DFT results

We ran r2SCAN on ScCo2RhB (P4/mmm) and found that its absorption cross section per unit volume of a small sphere in water from 400 to 700 nm is 12 μm²/μm³ and its absorption cross section per unit volume of a small sphere in water from 700 to 1350 nm is 3.3 μm²/μm³.
We ran r2SCAN on ZrTi4Ru5 (P4/mmm) and found that its absorption cross section per unit volume of a small sphere in water from 400 to 700 nm is 6.8 μm²/μm³ and its absorption cross section per unit volume of a small sphere in water from 700 to 1350 nm is 3.2 μm²/μm³.
When BaSrAu₃ (Cmcm, orthorhombic) is calculated with r2SCAN, the absorption cross section per unit volume of a small sphere in water from 400 to 700 nm is 26 μm²/μm³ and the absorption cross section per unit volume of a small sphere in water from 700 to 1350 nm is 10 μm²/μm³.
We ran r2SCAN on Mg₅InGa (C2/c, monoclinic) and found that its absorption cross section per unit volume of a small sphere in water from 400 to 700 nm is 6.5 μm²/μm³ and its absorption cross section per unit volume of a small sphere in water from 700 to 1350 nm is 2.1 μm²/μm³.
We ran r2SCAN on Y₅Rh₂Pt₂ (Cmce, orthorhombic) and found that its absorption cross section per unit volume of a small sphere in water from 400 to 700 nm is 15 μm²/μm³ and its absorption cross section per unit volume of a small sphere in water from 700 to 1350 nm is 4.7 μm²/μm³.
When cobalt distannide (C2/m, monoclinic) is calculated with r2SCAN, the absorption cross section per unit volume of a small sphere in water from 400 to 700 nm is 11 μm²/μm³ and the absorption cross section per unit volume of a small sphere in water from 700 to 1350 nm is 5.0 μm²/μm³.
We ran r2SCAN on SrIn₂Ge (P2₁/m, monoclinic) and found that its absorption cross section per unit volume of a small sphere in water from 400 to 700 nm is 15 μm²/μm³ and its absorption cross section per unit volume of a small sphere in water from 700 to 1350 nm is 4.5 μm²/μm³.
We ran r2SCAN on Ru₂PtGa₃ (Cmmm, orthorhombic) and found that its absorption cross section per unit volume of a small sphere in water from 400 to 700 nm is 14 μm²/μm³ and its absorption cross section per unit volume of a small sphere in water from 700 to 1350 nm is 7.4 μm²/μm³.
We ran r2SCAN on ScZr₅C₆ (C2/m, monoclinic) and found that its absorption cross section per unit volume of a small sphere in water from 400 to 700 nm is 21 μm²/μm³ and its absorption cross section per unit volume of a small sphere in water from 700 to 1350 nm is 7.2 μm²/μm³.
We ran r2SCAN on LaCu2Si (P63/mmc) and found that its absorption cross section per unit volume of a small sphere in water from 400 to 700 nm is 21 μm²/μm³ and its absorption cross section per unit volume of a small sphere in water from 700 to 1350 nm is 6.5 μm²/μm³.
When Zr₅Ga₃S (P6₃/mcm, hexagonal) is calculated with r2SCAN, the absorption cross section per unit volume of a small sphere in water from 400 to 700 nm is 15 μm²/μm³ and the absorption cross section per unit volume of a small sphere in water from 700 to 1350 nm is 4.8 μm²/μm³.
When CuP₄ (P2₁/c, monoclinic) is calculated with r2SCAN, the absorption cross section per unit volume of a small sphere in water from 400 to 700 nm is 9.3 μm²/μm³ and the absorption cross section per unit volume of a small sphere in water from 700 to 1350 nm is 8.5 μm²/μm³.
We ran r2SCAN on LaSc₂O₄ (Fd3̄m, cubic) and found that its absorption cross section per unit volume of a small sphere in water from 400 to 700 nm is 3.6 μm²/μm³ and its absorption cross section per unit volume of a small sphere in water from 700 to 1350 nm is 28 μm²/μm³.
We ran r2SCAN on Hf3RhCu2 (Cmmm) and found that its absorption cross section per unit volume of a small sphere in water from 400 to 700 nm is 23 μm²/μm³ and its absorption cross section per unit volume of a small sphere in water from 700 to 1350 nm is 5.0 μm²/μm³.
We ran r2SCAN on CuAl₂Se₄ (P4̄2m, tetragonal) and found that its absorption cross section per unit volume of a small sphere in water from 400 to 700 nm is 2.9 μm²/μm³ and its absorption cross section per unit volume of a small sphere in water from 700 to 1350 nm is 17 μm²/μm³.
When Ir₂Te₃ (R3̄c, rhombohedral) is calculated with r2SCAN, the absorption cross section per unit volume of a small sphere in water from 400 to 700 nm is 9.5 μm²/μm³ and the absorption cross section per unit volume of a small sphere in water from 700 to 1350 nm is 2.9 μm²/μm³.
We ran r2SCAN on NaClF₅ (Cmcm, orthorhombic) and found that its absorption cross section per unit volume of a small sphere in water from 400 to 700 nm is 28 μm²/μm³ and its absorption cross section per unit volume of a small sphere in water from 700 to 1350 nm is 1.9 μm²/μm³.
We ran r2SCAN on MoPt₁₄Cu (P4/mmm, tetragonal) and found that its absorption cross section per unit volume of a small sphere in water from 400 to 700 nm is 10 μm²/μm³ and its absorption cross section per unit volume of a small sphere in water from 700 to 1350 nm is 1.8 μm²/μm³.
When Sr₃Pt₂Sb₃ (Cmcm, orthorhombic) is calculated with r2SCAN+rVV10, the absorption cross section per unit volume of a small sphere in water from 400 to 700 nm is 15 μm²/μm³ and the absorption cross section per unit volume of a small sphere in water from 700 to 1350 nm is 6.6 μm²/μm³.
When SrCu₈P₄ (I4/m, tetragonal) is calculated with r2SCAN, the absorption cross section per unit volume of a small sphere in water from 400 to 700 nm is 13 μm²/μm³ and the absorption cross section per unit volume of a small sphere in water from 700 to 1350 nm is 8.4 μm²/μm³.
We ran r2SCAN on Ti3ZnN (Cmcm) and found that its absorption cross section per unit volume of a small sphere in water from 400 to 700 nm is 16 μm²/μm³ and its absorption cross section per unit volume of a small sphere in water from 700 to 1350 nm is 4.7 μm²/μm³.
We ran r2SCAN on mooihoekite (Cu₉Fe₉S₁₆) and found that its absorption cross section per unit volume of a small sphere in water from 400 to 700 nm is 25 μm²/μm³ and its absorption cross section per unit volume of a small sphere in water from 700 to 1350 nm is 3.5 μm²/μm³.
When TiRuRhPt (Pmmm) is calculated with r2SCAN, the absorption cross section per unit volume of a small sphere in water from 400 to 700 nm is 6.6 μm²/μm³ and the absorption cross section per unit volume of a small sphere in water from 700 to 1350 nm is 3.2 μm²/μm³.
When Mg₄Rh₅In (P4/mmm, tetragonal) is calculated with r2SCAN, the absorption cross section per unit volume of a small sphere in water from 400 to 700 nm is 24 μm²/μm³ and the absorption cross section per unit volume of a small sphere in water from 700 to 1350 nm is 6.8 μm²/μm³.
When La₄GeSe₃ (I4/mmm, tetragonal) is calculated with r2SCAN+rVV10, the absorption cross section per unit volume of a small sphere in water from 400 to 700 nm is 19 μm²/μm³ and the absorption cross section per unit volume of a small sphere in water from 700 to 1350 nm is 16 μm²/μm³.
When Ti₂AuC (R3̄m, rhombohedral) is calculated with r2SCAN, the absorption cross section per unit volume of a small sphere in water from 400 to 700 nm is 17 μm²/μm³ and the absorption cross section per unit volume of a small sphere in water from 700 to 1350 nm is 5.6 μm²/μm³.
We ran r2SCAN on AgZn₄Ga (F4̄3m, cubic) and found that its absorption cross section per unit volume of a small sphere in water from 400 to 700 nm is 6.6 μm²/μm³ and its absorption cross section per unit volume of a small sphere in water from 700 to 1350 nm is 1.7 μm²/μm³.
When Nb₆FeAl₂ (P6̄2m, hexagonal) is calculated with r2SCAN, the absorption cross section per unit volume of a small sphere in water from 400 to 700 nm is 11 μm²/μm³ and the absorption cross section per unit volume of a small sphere in water from 700 to 1350 nm is 3.9 μm²/μm³.
We ran r2SCAN on Sc₂Zr₃ (R3̄m, rhombohedral) and found that its absorption cross section per unit volume of a small sphere in water from 400 to 700 nm is 17 μm²/μm³ and its absorption cross section per unit volume of a small sphere in water from 700 to 1350 nm is 5.4 μm²/μm³.
When Sc₂AgIn (Fm3̄m, cubic) is calculated with r2SCAN, the absorption cross section per unit volume of a small sphere in water from 400 to 700 nm is 20 μm²/μm³ and the absorption cross section per unit volume of a small sphere in water from 700 to 1350 nm is 7.3 μm²/μm³.
When RuZnGe₄ (I4/mcm, tetragonal) is calculated with r2SCAN, the absorption cross section per unit volume of a small sphere in water from 400 to 700 nm is 7.7 μm²/μm³ and the absorption cross section per unit volume of a small sphere in water from 700 to 1350 nm is 1.7 μm²/μm³.
When SrGa₃Sn (Imm2, orthorhombic) is calculated with r2SCAN, the absorption cross section per unit volume of a small sphere in water from 400 to 700 nm is 11 μm²/μm³ and the absorption cross section per unit volume of a small sphere in water from 700 to 1350 nm is 3.8 μm²/μm³.